[GGA-PBEsol] Al5GeH18 in C2, distant pair: shortest Ge–Ge distance = 5.323 Å